DFT results

| Compound | System | Functional | Remark | Result |
|---|---|---|---|---|
| sphalerite-structure AlN:Sc (4.17 at.% of cations) | fully relaxed Al46Sc2N48 supercell, one special quasi-random structure | r2SCAN+rVV10 | - | average Bader charge per Al atom 2.49 e; average Bader charge per Sc atom 1.87 e; average Bader charge per N atom -2.46 e |
| Lu-doped layered hexagonal AlN (8.33% of cation sites, layers held flat) | in-plane lattice fixed to that of wurtzite (0001) at -1% biaxial strain, one Al44Lu4N48 special quasirandom structure | r2SCAN+rVV10 | - | average Bader charge per Al atom 2.52 e; average Bader charge per Lu atom 1.89 e; average Bader charge per N atom -2.47 e |
| layered hexagonal (held flat) Al0.83Sc0.17N with Gd on 4.17% of the cation sites | stress-free, one quasi-random Al38Sc8Gd2N48 cell | r2SCAN+rVV10 | - | average Bader charge per Al atom 2.51 e; average Bader charge per Gd atom 1.85 e; average Bader charge per Sc atom 1.88 e; average Bader charge per N atom -2.38 e |
| (Li, Ti)-codoped w-AlN with Li on 8.33% and Ti on 16.7% of cation sites | fully relaxed Al36Ti8Li4N48 supercell, one special quasi-random structure | r2SCAN+rVV10 | - | average Bader charge per Al atom 2.50 e; average Bader charge per Ti atom 2.04 e; average Bader charge per Li atom 0.87 e; average Bader charge per N atom -2.29 e |
| wurtzite Al0.83Sc0.17N with Lu on 8.33% of the cation sites | stress-free, one quasi-random Al36Sc8Lu4N48 cell | r2SCAN+rVV10 | - | average Bader charge per Al atom 2.49 e; average Bader charge per Lu atom 1.92 e; average Bader charge per Sc atom 1.88 e; average Bader charge per N atom -2.34 e |
| AlN with dual cation substitution by Zn (8.33%) and Si (8.33%) in the layered-hexagonal (h-BN-type) phase, layers held planar | in-plane lattice fixed to that of wurtzite (0001) at +2% biaxial strain, one Al40Zn4Si4N48 special quasirandom structure | r2SCAN+rVV10 | - | average Bader charge per Al atom 2.53 e; average Bader charge per Zn atom 1.14 e; average Bader charge per Si atom 3.18 e; average Bader charge per N atom -2.46 e |
| aluminum and niobium co-doped HfO2, monoclinic P21/c polymorph, 3.12% and 3.12% of cation sites respectively | fully relaxed Hf30AlNbO64 supercell, one special quasi-random structure | r2SCAN+rVV10 | - | average Bader charge per Al atom 2.60 e; average Bader charge per Hf atom 2.72 e; average Bader charge per Nb atom 2.88 e; average Bader charge per O atom -1.36 e |
| wurtzite Al0.75Sc0.25N with 2.08% Hf on the cation sublattice and 2.08% C on the anion sublattice | fully relaxed Al35Sc12HfCN47 supercell, one special quasi-random structure | r2SCAN+rVV10 | - | average Bader charge per Al atom 2.49 e; average Bader charge per Sc atom 1.89 e; average Bader charge per Hf atom 2.20 e; average Bader charge per N atom -2.33 e; average Bader charge per C atom -2.75 e |
| (Al,Ti):Hf0.5Zr0.5O2, tetragonal P42/nmc, 12.5% Al plus 6.25% Ti cation-site substitution with compensating vacancies on 3.12% of O sites | fully relaxed Hf13Zr13Al4Ti2O62 supercell, one special quasi-random structure | r2SCAN+rVV10 | - | average Bader charge per Al atom 2.59 e; average Bader charge per Hf atom 2.73 e; average Bader charge per Zr atom 2.68 e; average Bader charge per Ti atom 2.32 e; average Bader charge per O atom -1.38 e |
| wurtzite Al0.75Sc0.25N doped with Zr (6.25% of cation sites), charge-compensated by cation vacancies (2.08% of cation sites) | (0001) film, equibiaxial strain -1%, one SQS realization, cell contents Al32Sc12Zr3N48 | r2SCAN+rVV10 | - | average Bader charge per Al atom 2.50 e; average Bader charge per Sc atom 1.88 e; average Bader charge per Zr atom 2.32 e; average Bader charge per N atom -2.28 e |
| rs-AlN with 8.33 cation% Ca and 8.33 cation% Ge | fully relaxed Al40Ca4Ge4N48 supercell, one special quasi-random structure | r2SCAN+rVV10 | - | average Bader charge per Al atom 2.53 e; average Bader charge per Ge atom 2.13 e; average Bader charge per Ca atom 1.38 e; average Bader charge per N atom -2.40 e |
| (Li, V)-codoped w-AlN with Li on 12.5% and V on 12.5% of cation sites | fully relaxed Al36Li6V6N48 supercell, one special quasi-random structure | r2SCAN+rVV10 | - | average Bader charge per Al atom 2.50 e; average Bader charge per V atom 1.95 e; average Bader charge per Li atom 0.88 e; average Bader charge per N atom -2.23 e |
| Ga-doped layered hexagonal Al0.75Sc0.25N (8.33% of cation sites, layers held flat) | in-plane lattice fixed to that of wurtzite (0001) at -2% biaxial strain, one Al32Sc12Ga4N48 special quasirandom structure | r2SCAN+rVV10 | - | average Bader charge per Al atom 2.52 e; average Bader charge per Ga atom 1.70 e; average Bader charge per Sc atom 1.84 e; average Bader charge per N atom -2.28 e |
| wurtzite Al0.75Sc0.25N with Ca on 2.08% of the cation sites and Hf on 2.08% of the cation sites | stress-free, one quasi-random Al34Sc12HfCaN48 cell | r2SCAN+rVV10 | - | average Bader charge per Al atom 2.49 e; average Bader charge per Sc atom 1.88 e; average Bader charge per Ca atom 1.42 e; average Bader charge per Hf atom 2.35 e; average Bader charge per N atom -2.32 e |
| rock-salt AlN doped with 16.7 at.% Dy (cation basis) | fully relaxed Al40Dy8N48 supercell, one special quasi-random structure | r2SCAN+rVV10 | - | average Bader charge per Al atom 2.52 e; average Bader charge per Dy atom 1.89 e; average Bader charge per N atom -2.41 e |
| wz-AlN with a cation-site Sc concentration of 41.7% | fully relaxed Al28Sc20N48 supercell, one special quasi-random structure | r2SCAN+rVV10 | - | average Bader charge per Al atom 2.49 e; average Bader charge per Sc atom 1.88 e; average Bader charge per N atom -2.24 e |
| Al/F co-substituted polar orthorhombic Hf0.5Zr0.5O2, Al at 12.5% of the cation sublattice and F at 6.25% of the anion sublattice | fully relaxed Hf14Zr14Al4O60F4 supercell, one special quasi-random structure | r2SCAN+rVV10 | a more distorted form of the stress-free polar phase is lower | average Bader charge per Al atom 2.60 e; average Bader charge per Hf atom 2.73 e; average Bader charge per Zr atom 2.69 e; average Bader charge per O atom -1.38 e; average Bader charge per F atom -0.85 e |
| sphalerite-type AlN with Li and Ti occupying 4.17% and 8.33% of the cation sublattice, respectively | fully relaxed Al42Ti4Li2N48 supercell, one special quasi-random structure | r2SCAN+rVV10 | - | average Bader charge per Al atom 2.49 e; average Bader charge per Li atom 0.87 e; average Bader charge per Ti atom 2.03 e; average Bader charge per N atom -2.38 e |
| (Be, Zr)-codoped w-AlN with Be on 12.5% and Zr on 12.5% of cation sites | fully relaxed Al36Be6Zr6N48 supercell, one special quasi-random structure | r2SCAN+rVV10 | - | average Bader charge per Al atom 2.50 e; average Bader charge per Zr atom 2.30 e; average Bader charge per Be atom 1.73 e; average Bader charge per N atom -2.38 e |
| zinc blende Al0.83Sc0.17N with compensating vacancies on 4.17% of the cation sites and compensating vacancies on 4.17% of the N sites | stress-free, one quasi-random Al38Sc8N46 cell | r2SCAN+rVV10 | - | average Bader charge per Al atom 2.48 e; average Bader charge per Sc atom 1.88 e; average Bader charge per N atom -2.38 e |
| rock salt Al0.75Sc0.25N with Ca on 4.17% of the cation sites and Zr on 4.17% of the cation sites | stress-free, one quasi-random Al32Sc12Zr2Ca2N48 cell | r2SCAN+rVV10 | - | average Bader charge per Al atom 2.52 e; average Bader charge per Sc atom 1.89 e; average Bader charge per Ca atom 1.36 e; average Bader charge per Zr atom 2.39 e; average Bader charge per N atom -2.31 e |
| B-doped layered hexagonal Al0.75Sc0.25N (8.33% of cation sites, layers held flat) | in-plane lattice fixed to that of wurtzite (0001) at -1% biaxial strain, one Al32Sc12B4N48 special quasirandom structure | r2SCAN+rVV10 | - | average Bader charge per Al atom 2.51 e; average Bader charge per B atom 2.28 e; average Bader charge per Sc atom 1.86 e; average Bader charge per N atom -2.33 e |
| wz-Al0.67Sc0.33N with a cation-site Ga concentration of 33.3% | fully relaxed Sc16Al16Ga16N48 supercell, one special quasi-random structure | r2SCAN+rVV10 | - | average Bader charge per Al atom 2.49 e; average Bader charge per Ga atom 1.64 e; average Bader charge per Sc atom 1.89 e; average Bader charge per N atom -2.01 e |
| wurtzite-type AlN | (0001) layer biaxially strained by +2% | r2SCAN+rVV10 | - | average Bader charge per Al atom 2.50 e; average Bader charge per N atom -2.50 e |